Calculated properties

Formula; System; Functional; Remark; Log10 of the uptake rate on oxidised Cu over that on SiO2 (250 °C); Log10 of the uptake rate on oxidised Cu over that on SiO2 (350 °C)
Cu2O(100) with 5.6 bridging OH per nm² (a model of copper's native oxide) versus amorphous SiO2 with 4.1 OH per nm²; initial uptake of bis(acetylacetonato)dicarbonylruthenium with no inhibitor, precursor at 10 Pa; transition-state theory on optB88-vdW//r²SCAN+rVV10 (no better than guessing on published processes); "r2SCAN+rVV10 missed its lab check on sticking probabilities; first steps on ideal surfaces, not a film's selectivity; one patch of a glass that a learned potential made; the slab has a lower form; this approach missed its lab check on selectivity; uptake on SiO2 is rough; uptake on oxidised Cu is rough"; 1.2; 0.4